{"compound": "Mg2Pt", "space_group": "I4/mcm", "method": "LDA", "remark": "doubtful", "density of states within about 0.2 eV of the Fermi level [states/eV per atom]": 0.201}